We ran ωB97X-D3(BJ) on the gas-phase protonolysis TS for Si(CH3)4 + N2H4 → Si(CH3)3(NHNH2) + CH4 (along the singlet reaction coordinate) and found that its absolute frequency of the imaginary mode is 760 cm⁻¹ and its sum of Hirshfeld atomic charges Σq over the fragment from reactant 1 is -0.23 e.

We ran r2SCAN on a free-standing 1.48 nm thick (11-20) film of Pd2Al3 (space group P-3m1) (7 atomic layers, 300 K, current along [1-100]) (remark: not checked against measurements) and found that its width-normalized ballistic conductance is 10.2 G₀/nm, its ballistic conductance per unit area is 0.535 ×10¹⁵ S/m², its conductance per unit cross section relative to bulk in the ballistic limit is 0.977 and its (σ/τ)/(σ/τ)_bulk at equal constant τ is 0.632.

When the reaction (CH3)2NNH2* → N(CH3)2* + NH2* on Mo(110) precovered with 4.5 N(CH3)2 per nm² (surface cell area 1.12 nm²) is calculated with RPBE//rev-vdW-DF2 (remark: the layer rearranges into a higher form than its reference, and a lower one may exist; only an estimate, as no saddle converged; the reactant is unbound in this method, so this means little), the reaction barrier measured from the adsorbed reactant is 0.51 eV.

When Rh migration by the vacancy mechanism in TaN (space group P-62m) (on Ta's site, paired with a vacancy of Ta) is calculated with PBEsol on r²SCAN geometries (remark: not checked against measurements; activation energies built on it missed their lab check), the activation energy for migration in the [001] direction is 3.58 eV, the upper-bound migration barrier for diffusion in the (001) plane is 4.47 eV, the upper bound on the migration barrier for three-dimensional diffusion is 4.61 eV and the highest saddle-point energy for solute jumps, relative to the most stable solute–vacancy pair is 0.89 eV.

We ran r²SCAN+rVV10 on antimony cluster containing 5 atoms, supported on aluminum(111) (most stable horizontal arrangement) and found that its minimum intra-cluster Sb-Sb bond length is 2.87 Å, its closest contact with a surface Al atom is 2.69 Å, its net spin magnetisation of the cluster by Hirshfeld partitioning is 0.0 μB and its cluster adhesion energy referenced to the unrelaxed gas-phase cluster in its supported shape (positive means bound) is 9.64 eV.

We ran PBEsol on HSE06 geometries on the Be-Sc pair (Be_Al–Sc_Al) in w-aluminum nitride (charge +1, spin 1, about C1 symmetry, nucleus: Al with 4 N at 1.85 to 1.94 Å, 3.81 Å from the atom with the most spin) (remark: not a gapped ground state in this method; the isotropic part lacks core polarization) and found that its isotropic hyperfine parameter a for ²⁷Al is -7.77 MHz and its axial part b of the aluminum-27 hyperfine interaction (A∥ = A_iso + 2b) is 0.48 MHz.

When L1₂ Al3Sc Σ3 (112)[1-10] symmetric tilt grain boundary with Ti replacing Al (solute coverage of 0.61 nm⁻²) is calculated with PBEsol (remark: not checked against measurements), the segregation energy from the same sort of site in bulk Al3Sc (negative if bound) at the most stable site is -1.25 eV.

We ran RPBE//r²SCAN+rVV10 on the removal of one surface atom as ZrO2(g) on ZrN(100), initially unterminated, after 4.8 N/nm² were exchanged for 2 O each (0.84 nm² surface cell) (remark: not checked against measurements; a rebuilt layer, which a real surface needn't reach; an upper bound) and found that its energy required for removal at the least strongly held site found, any ligands being taken from the surface is 5.92 eV.

When the F-H pair (F_O–H_i) in rhombohedral lanthanum aluminate (charge 0, C1 symmetry, local vibrational mode: the 2nd highest of 3) is calculated with RPBE at r²SCAN's lattice, the harmonic mode frequency ω (80-site supercell, Brillouin zone sampled at one point) is 1356 cm⁻¹.

When Cr replacing Ga (Cr_Ga) in zinc-blende gallium phosphide (space group F-43m) (charge -2, spin 5/2, about Td symmetry, nucleus: P with 4 Ga at 2.35 to 2.37 Å, 5.97 Å from the atom with the most spin, mean of 12 alike) is calculated with HSE06 (remark: the isotropic part lacks core polarization), the isotropic ³¹P hyperfine coupling constant is 10.2 MHz and the ³¹P anisotropic hyperfine coupling constant b (A∥ = a + 2b) is 0.67 MHz.

When an O atom (bonded to 2 Ga and 1 Zn; 2.91 Å from the defect) at an O vacancy (charge +2; the missing O was bonded to 3 Ga; nearest metals Ga at 1.7 Å, Ga at 1.9 Å, Ga at 2.5 Å, Ga at 3.3 Å and Zn at 3.3 Å) in amorphous Ga-Zn-O with Ga:Zn = 2:1 is calculated with r2SCAN (remark: such values missed their lab check; a learned potential made the glass; includes a lasting rearrangement of the glass), the ¹⁷O NMR quadrupolar coupling parameter C_Q is 5.70 MHz and the asymmetry parameter η of the electric field gradient tensor is 0.49.

When N on O's site next to interstitial H in cubic Y2O3 (space group Ia-3) (charge +1, spin 1/2, about C1 symmetry, nucleus: Y with 5 O at 2.19 to 2.29 Å, 1 H at 2.43 Å and 1 N at 2.44 Å, 2.44 Å from the atom with the most spin) is calculated with PBEsol on HSE06 geometries (remark: this charge is never the stable one), the spin density integrated over the atom's Voronoi cell is 0.023 electrons.

We ran rev-vdW-DF2 on r²SCAN+rVV10 geometries on the reaction Si-H + CH3OH → Si-OCH3 + H2 of one molecule with one Si-H bond in hydrogenated amorphous silicon (a-Si:H) containing 10% hydrogen (H12Si108 supercell) (at a representative 1.49 Å bond whose attacked Si binds 1 H and 3 Si and whose leaving H binds 1 Si) (remark: not checked against measurements; a learned potential made the glass; some cells of the glass have a lower form) and found that its pre-reactive complex energy relative to the separated reactants (free molecule and empty glass) is -0.53 eV.

We ran RPBE on N diffusion along the coincidence interface of Ru(0001) with N-terminated wurtzite AlN(000-1) (lattices matched 4:3 by surface cells, in-plane rotation 30°, AlN lattice strained to fit by 0.5% and 0.5%) (remark: the same calculation in r2SCAN missed its lab check; an idealized interface) and found that its ΔE_sub of N relative to the most stable N state there is 0.00 eV and its excess energy of N on an interstitial site over the most favorable N configuration there is 0.07 eV.

We ran RPBE on diffusion of the pair of substitutional W and a vacancy on Ni sites along the Σ5 (310)[001] symmetric tilt grain boundary in CsCl-type NiAl (remark: not checked against measurements; a lower path may exist) and found that its energy barrier to migration along [001] is 2.16 eV.

When the etch step *RuOCl + *Cl → RuOCl2(g) (the Ru is an adatom, and takes Cl from the terrace) on (10-10) surface of ruthenium carrying 6.5 Cl per nm² on the terrace (0.92 nm² surface cell) is calculated with rev-vdW-DF2//r²SCAN+rVV10 (remark: not checked against measurements; its electronic state is in doubt; r2SCAN+rVV10's magnetism here may be an artefact; the open-shell product is less sure; the saddle may be that of another motion), the effective barrier including desorption, defined as the largest rise from any state to a later state is 5.24 eV.

When the Cl-N pair (Cl_O–N_O) in monoclinic zirconia (space group P2_1/c) (charge -1, spin 1/2, on the O site with 4 Zr at a mean 2.21 Å and the O site with 3 Zr at a mean 2.09 Å, about C1 symmetry, nucleus: Zr with 7 O at 2.06 to 2.28 Å, 3.11 Å from the atom with the most spin) is calculated with DD-PBE0 on HSE06 geometries (remark: not checked against measurements), the ⁹¹Zr quadrupole coupling constant CQ is -7.68 MHz.

When a Si atom (bonded to 3 Ge at 2.36 to 2.38 Å and 1 Si at 2.38 Å; 5.5 Å from the defect's centre; 6.0 Å into the Si0.5Ge0.5 from the Si0.5Ge0.5/SiO2 interface at the channel's upper face) at interstitial H (charge +1; 8.1 Å into the Si0.5Ge0.5 from the Si0.5Ge0.5/SiO2 interface at the channel's lower face) in a stack of HfO2/SiO2 on (001) Si0.5Ge0.5 coherently strained to silicon is calculated with HSE06 ΔSCF (remark: atoms' shifts narrowly missed their lab check; one small model of the interface; the alloy is an ordered stand-in; includes a wider rearrangement of the stack; atoms move off their sites; the frozen core made Si's shifts 12% too large in test molecules), the EB(Si 2p, with defect) − EB(Si 2p, same atom without defect) is 0.22 eV.

When an In atom (bonded to 5 O; 2.86 Å from the defect) at interstitial H (charge -1; as H on metal; nearest metals In at 1.8 Å, Zn at 2.7 Å, In at 2.9 Å, In at 3.3 Å and Ga at 3.3 Å) in non-crystalline In–Ga–Zn oxide with [In]:[Ga]:[Zn] = 10:1:1 is calculated with r2SCAN (remark: such values missed their lab check, which had only other elements; a learned potential made the glass; the structure isn't a minimum in HSE06; usually not the lowest form at this charge), the indium-115 quadrupolar coupling C_Q is -188 MHz and the asymmetry parameter η of the electric field gradient tensor is 0.82.

We ran optB88-vdW//rev-vdW-DF2 on the reaction Ir(CH2CHCH2)(CO)3* → Ir(CH2CCH2)(CO)3* + H* on Ir(111) precovered with 3.1 CH2CHCH2 per nm² (1.61 nm² cell) (remark: the same calculation in rev-vdW-DF2 missed its lab check on clean surfaces' barriers; a bond is so stretched that an adsorbate may be little more than its pieces; a ligand is bound by another atom than usual; the barrier may be far too high, as the path may not begin at the reactant's lowest pose) and found that its reaction barrier measured from the adsorbed reactant is 0.50 eV.

When the reaction Rh(acac)3* → Rh(CH3C(O)CHC(CH2)O)(acac)2* + H* on Rh(211) precovered with 5.6 O per nm² (1.78 nm² cell, acac: acetylacetonate) is calculated with RPBE//rev-vdW-DF2, the change in transition-state energy from the clean surface, with both energies relative to the gas is 0.39 eV.

We ran LDA on r²SCAN+rVV10 geometries on a shorted capacitor of wurtzite Al0.67Sc0.33N (0001) between Ti-ended TiN(111) electrodes (8 cation planes thick, ordered alloy with zigzag chains of the rarer cation, rock-salt TiN strained to fit the film, abrupt single-domain model, with Ru in place of the metal of the electrode's first plane at its top interface) (remark: not checked against measurements; the electrode is strained by up to 5.6%; an electrode reconstructed) and found that its difference in average electron barrier height of the two interfaces (polarization up minus down) is -0.39 eV and its Eup − E_down per unit area is -2.14 J m-2.

When the La-vacancy pair (La_Hf–V_O) in polar orthorhombic hafnium oxide (space group Pca2_1) (charge 0, spin 1/2, on the O site with 3 Hf at a mean 2.10 Å, about C1 symmetry, nucleus: Hf with 7 O at 2.02 to 2.26 Å, 3.5 Å from the atom with the most spin) is calculated with HSE06 (remark: hardly checked against measurements for such a metal; the electron may be partly the host's own; the orbital term is left out, and may be large; the isotropic part lacks core polarization), the A_iso(¹⁷⁷Hf) is 22.0 MHz and the dipolar ¹⁷⁷Hf hyperfine coupling constant T (A∥ = a_iso + 2T) is 0.74 MHz.

We ran PBEsol on the band of the bend of OH bonded to three La (the highest in wavenumber of 3 such; one mode per cell) at the reacting site after the step O-H* + HfCl4 → O-HfCl3* + HCl on (0001)-oriented hexagonal La2O3 with a hydroxylated surface (OH coverage: 10.0 nm⁻²) (cell area 1.2 nm²) (remark: not checked against measurements; one of several forms of this termination; the product may have lower forms; rough, from few k-points) and found that its infrared intensity per cell, sum of the two in-plane polarizations is 140 km/mol.

When the band of the symmetric C-H stretch of CH3 bonded to C (one mode per cell) at the reacting site after the step Ge-H* + Hf(NEtMe)4 → Ge-NEtMe* + HfH(NEtMe)3 on H–Ge(100)(2×1) with one Ge–H bond per dimer atom (cell area 1.3 nm²) is calculated with rev-vdW-DF2 (remark: not checked against measurements; the product may have lower forms), the IR intensity per cell with the field normal to the surface is 1.2 km/mol.

We ran PBEsol on diffusion of the W vacancy along the (112)[1-10] symmetric tilt grain boundary in C11b WSi2 (remark: not checked against measurements) and found that its E_segr vs the same defect in bulk WSi2 (<0 = bound) is -0.88 eV.

When H2O2-mediated Sc–O bond scission in the Sc2O3 model cluster Sc(OH)F(H2O)-OSc(OH)2(H2O) in water without cleavage of the etchant's O–O bond (microsolvated by 3 extra waters, 1 mol/L etchant, metal binds the entering ligand first) is calculated with PBE0-D3(BJ)/SMD//B3LYP-D4 (remark: this method missed its lab check; the change with temperature is unreliable; the metal has fewer neighbors than in many solids, so may react far more easily than its film; the metal may hold too few waters; ωB97M-V's barriers on metals are below measured ones; forms with a further bridge, which can be much lower, were left out), the log10 k (Eyring, per bond, k in s⁻¹, 80 °C, 1 M etchant) is 7.3.

We ran r2SCAN on a Ga atom (neighbours O at 1.88, 1.95, 1.97 and 2.05 Å; nearest metal Zn at 2.76 Å; 2.64 Å from the defect) with the most spin in its sphere at an O vacancy holding one H (charge 0; as H on metal; the missing O was bonded to 2 Ga and 1 Zn; nearest metals Zn at 1.6 Å, Ga at 2.0 Å, Ga at 2.6 Å, Ga at 3.2 Å and Zn at 3.2 Å) in amorphous Ga-Zn-O with Ga:Zn = 1:2 (remark: not checked against measurements; a learned potential made the glass; it may ionize in a larger cell; this method's Ga and In couplings were 30 to 70% too small in two measured radicals; the isotropic part lacks core polarization; this form is never the stable one in HSE06) and found that its Fermi contact term of the ⁶⁹Ga nucleus is 1740 MHz, its ⁶⁹Ga principal hyperfine coupling (smallest in magnitude) is 1684 MHz, its intermediate-magnitude ⁶⁹Ga A-tensor principal component is 1689 MHz and its ⁶⁹Ga hyperfine tensor eigenvalue of greatest magnitude is 1848 MHz.

We ran LAK with a full core hole on r²SCAN geometries on an O atom (neighbours Ga at 2.01 Å (which has 5 O), In at 2.04 Å (5 O), Ga at 2.08 Å (5 O), Ga at 2.18 Å (5 O)) in non-crystalline In–Ga–Zn oxide with [In]:[Ga]:[Zn] = 2:3:1 (undefected host, quenched structure no. 1, broadening width 1 eV, energies corrected to reproduce the experimental peak in ZnO) (remark: such values missed their lab check; a learned potential made the glass) and found that its onset energy of the oxygen K-edge NEXAFS spectrum at the 0.25 Mb level is 531.98 eV, its intensity-weighted mean energy of the O K-edge absorption (528–548 eV) is 538.66 eV, its X-ray absorption peak energy Ep (O K edge, 1st of 4 peaks) is 534.1 eV, its energy of the 2nd of 4 maxima in the oxygen K-edge X-ray absorption spectrum is 536.7 eV, its O K-edge photoabsorption peak location (no. 3 of 4) is 538.7 eV and its E_peak (O K-edge XAS, peak 4 of 4) is 542.8 eV.

When a freestanding (001) thin film (t = 2.95 nm) of tetragonal niobium arsenide (space group I4_1md) (thickness: 20 atomic layers, termination: asymmetric (Nb on top), top-side adsorbate: ordered N at 8.3 atoms/nm², temperature: 300 K, transport axis: in-plane <100> with the higher conductance) is calculated with RPBE on rescaled r²SCAN geometries (remark: not checked against measurements), the Sharvin conductance per width GSh/W at a Fermi-level offset of -0.2 eV is 12.6 G₀/nm, the Sharvin conductance per width GSh/W at a Fermi-level offset of -0.1 eV is 11.9 G₀/nm, the Sharvin conductance per width GSh/W at a Fermi-level offset of +0.1 eV is 6.10 G₀/nm and the Sharvin conductance per width GSh/W at a Fermi-level offset of +0.2 eV is 6.34 G₀/nm.

When Al replacing Ga (Al_Ga) in hexagonal gallium nitride (charge 0, C3v symmetry, local vibrational mode: the highest of 2, 2-fold degenerate, in a phonon gap) is calculated with r2SCAN (remark: its lab check passed, but had no case like this), the harmonic wavenumber is 395 cm⁻¹.

When Hf0.5Zr0.5O2 in the tetragonal P42/nmc phase with 3.12% calcium and 3.12% tungsten substitution on the cation sublattice (fully relaxed Hf15Zr15CaWO64 supercell, one special quasi-random structure) is calculated with PBEsol (remark: the same calculation in r2SCAN+rVV10 missed its lab check; linear only in small fields), the direction-averaged clamped-strain static permittivity is 53.5, the minimum principal static dielectric constant (clamped, constant strain) is 21.4, the second-largest principal static permittivity at constant strain is 59.6 and the largest principal static εr at constant strain is 79.4.